Relaxed structures from a DFT study of a single Al adatom at a B step (with a triangular microfacet), with Cu in every second site of its edge, of Al(111)

They can include metastable forms and reference structures, such as a clean host or a free molecule. Learned potentials proposed many of the starting structures, and made any amorphous part.

A clean slab (Al94Cu2), relaxed in r2SCAN+rVV10 with the first 48 atoms held:
96
Lattice="11.284 0 0 0 13.2317 0 0 0 25.3" pbc="T T F"
Al 0 4.811 2
Al 2.821 4.811 2
Al 5.642 4.811 2
Al 8.463 4.811 2
Al 1.411 7.217 2.425
Al 4.231 7.217 2.425
Al 7.053 7.217 2.425
Al 9.874 7.217 2.425
Al 0 9.623 2.851
Al 2.821 9.623 2.851
Al 5.642 9.623 2.851
Al 8.463 9.623 2.851
Al 1.411 12.029 3.276
Al 4.231 12.029 3.276
Al 7.053 12.029 3.276
Al 9.874 12.029 3.276
Al 0 1.203 3.701
Al 2.821 1.203 3.701
Al 5.642 1.203 3.701
Al 8.463 1.203 3.701
Al 1.411 3.609 4.126
Al 4.231 3.609 4.126
Al 7.053 3.609 4.126
Al 9.874 3.609 4.126
Al 0 6.014 4.552
Al 2.821 6.014 4.552
Al 5.642 6.014 4.552
Al 8.463 6.014 4.552
Al 1.411 8.42 4.977
Al 4.231 8.42 4.977
Al 7.053 8.42 4.977
Al 9.874 8.42 4.977
Al 0 10.826 5.402
Al 2.821 10.826 5.402
Al 5.642 10.826 5.402
Al 8.463 10.826 5.402
Al 1.411 0 5.828
Al 4.231 0 5.828
Al 7.053 0 5.828
Al 9.874 0 5.828
Al 0 2.406 6.253
Al 2.821 2.406 6.253
Al 5.642 2.406 6.253
Al 8.463 2.406 6.253
Al 1.411 4.811 6.678
Al 4.231 4.811 6.678
Al 7.053 4.811 6.678
Al 9.874 4.811 6.678
Al 0.004 7.235 7.144
Al 2.817 7.235 7.144
Al 5.646 7.235 7.144
Al 8.459 7.235 7.144
Al 1.411 9.608 7.572
Al 4.231 9.609 7.572
Al 7.053 9.608 7.572
Al 9.874 9.609 7.572
Al 0.002 12.042 7.941
Al 2.819 12.042 7.941
Al 5.644 12.042 7.941
Al 8.461 12.042 7.941
Al 1.411 1.237 8.386
Al 4.231 1.234 8.379
Al 7.053 1.237 8.386
Al 9.874 1.234 8.379
Al 0.001 3.635 8.807
Al 2.82 3.635 8.807
Al 5.643 3.635 8.807
Al 8.462 3.635 8.807
Al 1.411 6.02 9.217
Al 4.231 6.013 9.177
Al 7.053 6.02 9.217
Al 9.874 6.013 9.177
Al 2.836 8.442 9.857
Al 5.627 8.442 9.857
Al 8.478 8.442 9.857
Al 11.269 8.442 9.857
Al 1.411 10.845 10.115
Al 7.053 10.845 10.115
Al 4.231 10.86 10.103
Al 9.874 10.86 10.103
Al 0.004 0.028 10.511
Al 2.817 0.028 10.511
Al 5.646 0.028 10.511
Al 8.459 0.028 10.511
Al 1.411 2.417 10.971
Al 4.231 2.408 10.964
Al 7.053 2.417 10.971
Al 9.874 2.408 10.964
Al 2.83 4.798 11.36
Al 5.633 4.798 11.36
Al 8.472 4.798 11.36
Al 11.275 4.798 11.36
Cu 4.231 6.93 11.448
Cu 9.874 6.93 11.448
Al 1.411 7.08 11.775
Al 7.053 7.08 11.775

A clean slab (Al94Cu2), relaxed in PBEsol with the first 48 atoms held:
96
Lattice="11.3542 0 0 0 13.314 0 0 0 25.4574" pbc="T T F"
Al 0 4.841 2.012
Al 2.839 4.841 2.012
Al 5.677 4.841 2.012
Al 8.516 4.841 2.012
Al 1.419 7.262 2.44
Al 4.258 7.262 2.44
Al 7.096 7.262 2.44
Al 9.935 7.262 2.44
Al 0 9.683 2.868
Al 2.839 9.683 2.868
Al 5.677 9.683 2.868
Al 8.516 9.683 2.868
Al 1.419 12.104 3.296
Al 4.258 12.104 3.296
Al 7.096 12.104 3.296
Al 9.935 12.104 3.296
Al 0 1.21 3.724
Al 2.839 1.21 3.724
Al 5.677 1.21 3.724
Al 8.516 1.21 3.724
Al 1.419 3.631 4.152
Al 4.258 3.631 4.152
Al 7.096 3.631 4.152
Al 9.935 3.631 4.152
Al 0 6.052 4.58
Al 2.839 6.052 4.58
Al 5.677 6.052 4.58
Al 8.516 6.052 4.58
Al 1.419 8.473 5.008
Al 4.258 8.473 5.008
Al 7.096 8.473 5.008
Al 9.935 8.473 5.008
Al 0 10.893 5.436
Al 2.839 10.893 5.436
Al 5.677 10.893 5.436
Al 8.516 10.893 5.436
Al 1.419 0 5.864
Al 4.258 0 5.864
Al 7.096 0 5.864
Al 9.935 0 5.864
Al 0 2.421 6.292
Al 2.839 2.421 6.292
Al 5.677 2.421 6.292
Al 8.516 2.421 6.292
Al 1.419 4.841 6.72
Al 4.258 4.841 6.72
Al 7.096 4.841 6.72
Al 9.935 4.841 6.72
Al 0.004 7.288 7.182
Al 2.835 7.288 7.182
Al 5.681 7.288 7.182
Al 8.512 7.288 7.182
Al 1.419 9.671 7.62
Al 4.258 9.67 7.621
Al 7.096 9.671 7.62
Al 9.935 9.67 7.621
Al 0.002 12.124 7.987
Al 2.836 12.124 7.987
Al 5.679 12.124 7.987
Al 8.514 12.124 7.987
Al 1.419 1.254 8.436
Al 4.258 1.253 8.43
Al 7.096 1.254 8.436
Al 9.935 1.253 8.43
Al 0.001 3.668 8.86
Al 2.837 3.668 8.86
Al 5.678 3.668 8.86
Al 8.514 3.668 8.86
Al 4.258 6.061 9.218
Al 9.935 6.061 9.218
Al 1.419 6.072 9.262
Al 7.096 6.072 9.262
Al 2.856 8.514 9.927
Al 5.659 8.514 9.927
Al 8.533 8.514 9.927
Al 11.336 8.514 9.927
Al 1.419 10.927 10.177
Al 4.258 10.945 10.165
Al 7.096 10.927 10.177
Al 9.935 10.945 10.165
Al 0.004 0.049 10.573
Al 2.835 0.049 10.573
Al 5.681 0.049 10.573
Al 8.512 0.049 10.573
Al 4.258 2.444 11.035
Al 9.935 2.444 11.035
Al 1.419 2.452 11.041
Al 7.096 2.452 11.041
Al 2.848 4.848 11.422
Al 5.667 4.848 11.422
Al 8.525 4.848 11.422
Al 11.344 4.848 11.422
Cu 4.258 6.978 11.486
Cu 9.935 6.978 11.486
Al 1.419 7.135 11.831
Al 7.096 7.135 11.831

A clean slab (Al94Cu2), relaxed in RPBE with the first 48 atoms held:
96
Lattice="11.4993 0 0 0 13.4841 0 0 0 25.7827" pbc="T T F"
Al 0 4.903 2.038
Al 2.875 4.903 2.038
Al 5.75 4.903 2.038
Al 8.625 4.903 2.038
Al 1.437 7.355 2.472
Al 4.312 7.355 2.472
Al 7.187 7.355 2.472
Al 10.062 7.355 2.472
Al 0 9.807 2.905
Al 2.875 9.807 2.905
Al 5.75 9.807 2.905
Al 8.625 9.807 2.905
Al 1.437 12.258 3.338
Al 4.312 12.258 3.338
Al 7.187 12.258 3.338
Al 10.062 12.258 3.338
Al 0 1.226 3.772
Al 2.875 1.226 3.772
Al 5.75 1.226 3.772
Al 8.625 1.226 3.772
Al 1.437 3.677 4.205
Al 4.312 3.677 4.205
Al 7.187 3.677 4.205
Al 10.062 3.677 4.205
Al 0 6.129 4.638
Al 2.875 6.129 4.638
Al 5.75 6.129 4.638
Al 8.625 6.129 4.638
Al 1.437 8.581 5.072
Al 4.312 8.581 5.072
Al 7.187 8.581 5.072
Al 10.062 8.581 5.072
Al 0 11.033 5.505
Al 2.875 11.033 5.505
Al 5.75 11.033 5.505
Al 8.625 11.033 5.505
Al 1.437 0 5.939
Al 4.312 0 5.939
Al 7.187 0 5.939
Al 10.062 0 5.939
Al 0 2.452 6.372
Al 2.875 2.452 6.372
Al 5.75 2.452 6.372
Al 8.625 2.452 6.372
Al 1.437 4.903 6.806
Al 4.312 4.903 6.806
Al 7.187 4.903 6.806
Al 10.062 4.903 6.806
Al 0.003 7.379 7.276
Al 2.872 7.379 7.276
Al 5.753 7.379 7.276
Al 8.621 7.379 7.276
Al 1.437 9.792 7.709
Al 4.312 9.791 7.711
Al 7.187 9.792 7.709
Al 10.062 9.791 7.711
Al 0.002 12.282 8.079
Al 2.873 12.282 8.079
Al 5.752 12.282 8.079
Al 8.622 12.282 8.079
Al 1.437 1.275 8.541
Al 4.312 1.274 8.535
Al 7.187 1.275 8.541
Al 10.062 1.274 8.535
Al 0 3.719 8.972
Al 2.875 3.719 8.972
Al 5.75 3.719 8.972
Al 8.624 3.719 8.972
Al 4.312 6.145 9.346
Al 10.062 6.145 9.346
Al 1.437 6.151 9.384
Al 7.187 6.151 9.384
Al 2.889 8.63 10.058
Al 5.735 8.63 10.058
Al 8.639 8.63 10.058
Al 11.485 8.63 10.058
Al 1.437 11.075 10.29
Al 4.312 11.091 10.279
Al 7.187 11.075 10.29
Al 10.062 11.091 10.279
Al 0.003 0.051 10.701
Al 2.872 0.051 10.701
Al 5.753 0.051 10.701
Al 8.621 0.051 10.701
Al 1.437 2.476 11.182
Al 4.312 2.471 11.176
Al 7.187 2.476 11.182
Al 10.062 2.471 11.176
Al 2.882 4.894 11.57
Al 5.742 4.894 11.57
Al 8.632 4.894 11.57
Al 11.492 4.894 11.57
Cu 4.312 7.074 11.682
Cu 10.062 7.074 11.682
Al 1.437 7.213 11.991
Al 7.187 7.213 11.991
